Computed values

r²SCAN run on WTi2Al3 (Amm2) finished: distance from tungsten to the furthest atom in its first coordination sphere = 2.895 Å
r²SCAN run on WMoP2Sb2 (Cm), +2.4% biaxial strain in the (001) plane finished: distance from tungsten to the furthest atom in its first coordination sphere = 2.872 Å, strain perpendicular to the (001) plane = -1.659 %
GGA-PBEsol run on WIrCo2 (Cmcm), +0.8% (010) biaxial strain finished: distance from tungsten to the furthest atom in its first coordination sphere = 2.667 Å, strain perpendicular to the (010) plane = -0.575 %
r²SCAN run on Ta7W (Cmmm), [100] axis strained uniaxially by -2% finished: distance from tungsten to the furthest atom in its first coordination sphere = 2.803 Å, average transverse strain = 0.751 %
r²SCAN run on Nb2MoWPt2Al10 (Fmm2), external pressure of 10 GPa finished: distance from tungsten to the furthest atom in its first coordination sphere = 2.875 Å, dilatation ΔV/V = -5.388 %
r2SCAN+rVV10 run on WSn2S6 (C2/m), +1% uniaxial strain along [010] finished: distance from tungsten to the furthest atom in its first coordination sphere = 2.469 Å, average transverse strain = -0.172 %
r²SCAN run on YWO4 (Cmmm), +1.5% (010) biaxial strain finished: distance from tungsten to the furthest atom in its first coordination sphere = 2.060 Å, strain perpendicular to the (010) plane = -0.772 %
r²SCAN run on NbW4Mo2 (Cm), -1.5% (001) biaxial strain finished: distance from tungsten to the furthest atom in its first coordination sphere = 3.209 Å, strain perpendicular to the (001) plane = 1.487 %
r²SCAN run on W2S3 (P21/m), +1% (001) biaxial strain finished: distance from tungsten to the furthest atom in its first coordination sphere = 2.831 Å, strain perpendicular to the (001) plane = -0.650 %
r²SCAN run on SnWO5 (C2), [010] axis strained uniaxially by +2% finished: distance from tungsten to the furthest atom in its first coordination sphere = 2.117 Å, average transverse strain = -0.558 %
r²SCAN run on WGeO4 (Pnna), -1% (001) biaxial strain finished: distance from tungsten to the furthest atom in its first coordination sphere = 2.080 Å, strain perpendicular to the (001) plane = 0.771 %
r2SCAN+D3(BJ) run on ordered WSe0.5Te1.5 (Pm), +1.5% (001) biaxial strain finished: distance from tungsten to the furthest atom in its first coordination sphere = 2.869 Å, strain perpendicular to the (001) plane = -1.788 %